| Compound | Space group | Functional | Result |
|---|---|---|---|
| Ca2ScZn3 | Cmmm | r2SCAN meta-GGA | Ca 3d PDOS at E_F (states/eV/Ca atom) 0.53; Sc 3d PDOS at E_F (states/eV/Sc atom) 0.99; Zn 3d PDOS at E_F (states/eV/Zn atom) 0.008 |
| Mn2PtZn | F-43m | r2SCAN meta-GGA | Mn 3d PDOS at E_F (states/eV/Mn atom) 0.61; Pt 5d PDOS at E_F (states/eV/Pt atom) 0.23; Zn 3d PDOS at E_F (states/eV/Zn atom) 0.010 |
| BaCu2Zn | R3m | r2SCAN meta-GGA | Ba 5d PDOS at E_F (states/eV/Ba atom) 1.05; Cu 3d PDOS at E_F (states/eV/Cu atom) 0.095; Zn 3d PDOS at E_F (states/eV/Zn atom) 0.010 |
| rhombohedral Y2Fe17 | R-3m | r2SCAN meta-GGA | Y 4d PDOS at E_F (states/eV/Y atom) 0.34; Fe 3d PDOS at E_F (states/eV/Fe atom) 0.40 |
| Sr2MgAg3Sn4 | P-4m2 | r2SCAN meta-GGA | Sr 4d PDOS at E_F (states/eV/Sr atom) 0.31; Ag 4d PDOS at E_F (states/eV/Ag atom) 0.084; Sn 5s PDOS at E_F (states/eV/Sn atom) 0.051; Sn 5p PDOS at E_F (states/eV/Sn atom) 0.66 |
| LaAg3Ga2 | Cmmm | r2SCAN meta-GGA | La 5d PDOS at E_F (states/eV/La atom) 0.80; La 4f PDOS at E_F (states/eV/La atom) 0.11; Ag 4d PDOS at E_F (states/eV/Ag atom) 0.051; Ga 4s PDOS at E_F (states/eV/Ga atom) 0.049; Ga 4p PDOS at E_F (states/eV/Ga atom) 0.38 |
| ZrTa2Pd9 | I4/mmm | r2SCAN meta-GGA | Zr 4d PDOS at E_F (states/eV/Zr atom) 0.51; Ta 5d PDOS at E_F (states/eV/Ta atom) 0.58; Pd 4d PDOS at E_F (states/eV/Pd atom) 0.12 |
| Pd13Ga5 | C2/m | r2SCAN meta-GGA | Pd 4d PDOS at E_F (states/eV/Pd atom) 0.19; Ga 4s PDOS at E_F (states/eV/Ga atom) 0.067; Ga 4p PDOS at E_F (states/eV/Ga atom) 0.21 |